Computed values

We ran MS0 on the (010) facet of PBr5 (space group Pbcm) (film thickness 8.8 Å) (remark: doubtful: it includes the strain energy of another functional's geometry) and found that its specific surface energy is 0.05 J m-2.

We ran DFT (PBEsol) on Al incorporated on the Ag sublattice (Al_{Ag}) in alpha′-Ag3In (space group Pm-3m) (sublattice concentration 1/24) (remark: doubtful) and found that its substitution energy E_sub is 0.01 eV.

When the (001) facet of roterbärite (CuPdBiSe3) (film thickness 6.7 Å) is calculated with DFT (PBEsol), the computed lowest direct bandgap is 0.878 eV.

We ran DFT (PBEsol) on MnCo5Ga6 (space group Immm) and found that its net spin moment is 0.06 μ_B/atom.

We ran HISS on Sb substituting for Te in K3TaSeTe3 (space group R3m) (1 in 12) and found that its computed max. energy gap near E_F is 1.032 eV, its computed occupied-unoccupied gap is 0.858 eV, its net spin magnetic moment per cell is 1 μ_B and its largest on-site spin moment is 0.326 μ_B.

We ran DFT (PBEsol) on Heusler ErAu2In and found that its net spin moment is 0.64 μ_B/atom.

When the (10-10) facet of Y6MnAs2 (space group P-62m) (film thickness 13.5 Å) is calculated with DFT (PBEsol), the mean density of states in a window of roughly ±0.2 eV centred on E_F is 0.882 states/eV per atom, the spin polarization near the Fermi level is 12.73 % and the largest on-site spin moment is 2.018 μ_B.

We ran DFT (PBEsol) on the (010) surface of BaSn2Te3 (space group P-1) (14.0 Å film) and found that its specific surface energy is 0.29 J m-2.